{"formula": "thermal atomic layer deposition of Co on Co(0001) from Co2(CO)8 and (CH3)2NNH2, with Co2(CO)8 dosed first", "case": "doses: 10 Pa for 2 s then 100 Pa for 10 s, with 5 s purges", "xc": "a mean-field microkinetic model on r2SCAN+rVV10//rev-vdW-DF2 (worse than guessing on published processes)", "remark": "this model missed its lab check; the model has no sink for the precursor's carbon, so any that stays limits growth; saturation is unsure, as dense layers rebuild the surface; unlimited, CVD-like growth from an endless supply of gas, with solid C favoured", "net Co atom uptake per ALD cycle at 200 °C [atoms/nm²]": 24000, "net Co atom uptake per ALD cycle at 300 °C [atoms/nm²]": 170000, "net Co atom uptake per ALD cycle at 400 °C [atoms/nm²]": 160000}
{"formula": "thermal ALD of CoAl on Al/Co-terminated CoAl(110) from CoCp(CO)2, then AlH3(N(CH3)3)", "case": "doses: 10 Pa for 2 s then 100 Pa for 10 s, with 5 s purges", "xc": "a mean-field microkinetic model on rev-vdW-DF2 (worse than guessing on published processes)", "remark": "this model missed its lab check; the model has no sink for the precursor's carbon, so any that stays limits growth; the cycles deposit an excess of the co-reactant's metal, with solid Al2O3 favoured; the co-reactant alone keeps depositing its own metal", "net Co atom uptake per ALD cycle at 100 °C [atoms/nm²]": 0.013}